Simulation summary

At the RPBE level, the (112) surface plane of NdZnGa<sub>3</sub> intermetallic in I4mm, No. 107 shows a H adsorption energy (RPBE) of -0.048 eV, a ΔE_CO* (RPBE) of -0.52 eV and a difference in adsorption energy (H minus CO) calculated with the RPBE functional of 0.47 eV. At the RPBE level, Cu<sub>6</sub>Si (copper silicide) in R-3m, No. 166 shows a H adsorption energy (RPBE) of -0.08 eV. According to RPBE, thorium disilicide in P6/mmm, No. 191 has a H adsorption energy (RPBE) of 0.11 eV and a Cl adsorption energy (RPBE) of -1.47 eV. According to RPBE, the (111) surface plane of CrAu<sub>7</sub> intermetallic in Fm-3m, No. 225 has a H adsorption energy (RPBE) of 0.11 eV, an O adsorption energy (RPBE) of 0.52 eV and a DFT-RPBE ΔΔE_ads(H − O) of -0.41 eV. According to RPBE, the (001) surface of TaTeS in P21/m has a H adsorption energy (RPBE) of 0.61 eV, a ΔE_OH* (RPBE) of 1.08 eV and a difference in adsorption energy (H minus OH) calculated with the RPBE functional of -0.47 eV. At the RPBE level, the (001) surface plane of WRh intermetallic in Pmma, No. 51 shows a H adsorption energy (RPBE) of -0.544 eV. According to RPBE, the (001) surface of MnCo3B4 in Pm (slab: large) has a H adsorption energy (RPBE) of -0.35 eV, a Cl adsorption energy (RPBE) of -1.32 eV and a DFT-RPBE ΔΔE_ads(H − Cl) of 0.97 eV. According to RPBE, the (101) surface plane of TbRhGe (terbium rhodium germanide) in Pnma, No. 62 has a H adsorption energy (RPBE) of -0.58 eV, a ΔE_CO* (RPBE) of -1.751 eV and a difference in adsorption energy (H minus CO) calculated with the RPBE functional of 1.17 eV. At the RPBE level, the (01-18) surface plane of YHfZr<sub>2</sub>N<sub>4</sub> (yttrium hafnium zirconium nitride) in R3m, No. 160 shows a H adsorption energy (RPBE) of -0.35 eV, a ΔE_OH* (RPBE) of -1.677 eV and a difference in adsorption energy (H minus OH) calculated with the RPBE functional of 1.32 eV. At the RPBE level, Sc<sub>3</sub>Bi<sub>2</sub>Te (scandium bismuth telluride) in C2/m, No. 12 shows a H adsorption energy (RPBE) of 0.31 eV, a ΔE_OH* (RPBE) of -1.15 eV and a difference in adsorption energy (H minus OH) calculated with the RPBE functional of 1.46 eV. At the RPBE level, the (31-2) surface plane of Sc<sub>4</sub>HfN<sub>4</sub> (scandium hafnium nitride) in C2/m, No. 12 (slab: large) shows a H adsorption energy (RPBE) of -0.71 eV. According to RPBE, the (112) surface plane of CaPtIn<sub>5</sub> intermetallic in P4/mmm, No. 123 has a H adsorption energy (RPBE) of -0.01 eV. According to RPBE, the (010) surface plane of Zr<sub>3</sub>Fe<sub>2</sub>Si<sub>3</sub> (zirconium iron silicide) in Cmcm, No. 63 has a H adsorption energy (RPBE) of -0.33 eV. According to RPBE, the (0001) surface plane of Mg<sub>7</sub>Ga intermetallic in P-6m2, No. 187 has a H adsorption energy (RPBE) of -0.08 eV. At the RPBE level, the (102) surface plane of Sr<sub>5</sub>Cd<sub>3</sub> intermetallic in I4/mcm, No. 140 (slab: large) shows a H adsorption energy (RPBE) of -0.61 eV. At the RPBE level, LaNi2GeSb in P4/nmm (remark: −0.12 eV on another face) shows a H adsorption energy (RPBE) of -0.437 eV. According to RPBE, the (110) surface plane of Ta<sub>2</sub>Nb<sub>2</sub>Ru intermetallic in I4/mmm, No. 139 has a H adsorption energy (RPBE) of -0.86 eV, a ΔE_OH* (RPBE) of -1.64 eV and a difference in adsorption energy (H minus OH) calculated with the RPBE functional of 0.78 eV. According to RPBE, the (100) surface plane of SrPd<sub>2</sub>Ga<sub>3</sub> intermetallic in Cmcm, No. 63 has a H adsorption energy (RPBE) of -0.12 eV. According to RPBE, the (010) surface plane of AgAuTe<sub>4</sub> (silver gold telluride) in P2/c, No. 13 (remark: relaxed again to a volume 9% larger than its try's) has a H adsorption energy (RPBE) of 0.75 eV, a ΔE_OH* (RPBE) of 1.21 eV and a difference in adsorption energy (H minus OH) calculated with the RPBE functional of -0.46 eV. According to RPBE, the (10-110) surface plane of Nd<sub>5</sub>Se<sub>4</sub> (neodymium selenide) in R-3m, No. 166 has a H adsorption energy (RPBE) of -0.64 eV, a S adsorption energy (RPBE) of -4.21 eV and a DFT-RPBE ΔΔE_ads(H − S) of 3.57 eV. According to RPBE, the (001) surface of ZrMoN in P4/nmm has a H adsorption energy (RPBE) of 0.60 eV, a ΔE_OH* (RPBE) of -0.53 eV and a difference in adsorption energy (H minus OH) calculated with the RPBE functional of 1.13 eV. At the RPBE level, zirconium monogermanide(210) in Pnma, No. 62 shows a H adsorption energy (RPBE) of 0.00 eV, a Cl adsorption energy (RPBE) of -1.40 eV and a DFT-RPBE ΔΔE_ads(H − Cl) of 1.40 eV. According to RPBE, the (110) surface plane of YMg<sub>4</sub>Cu intermetallic in Cmmm, No. 65 has a H adsorption energy (RPBE) of -0.206 eV, a ΔE_CO* (RPBE) of -0.59 eV and a difference in adsorption energy (H minus CO) calculated with the RPBE functional of 0.39 eV. According to RPBE, the (01-12) surface plane of Sr<sub>4</sub>Ni<sub>3</sub>O<sub>9</sub> (strontium nickel oxide) in P321, No. 150 has a H adsorption energy (RPBE) of -1.80 eV, a S adsorption energy (RPBE) of -0.42 eV and a DFT-RPBE ΔΔE_ads(H − S) of -1.38 eV.